With PET-OMat-S (machine-learned potential), we obtain for orthorhombic Ni2CoSi6 (#71) a formation energy of -0.41 eV per atom.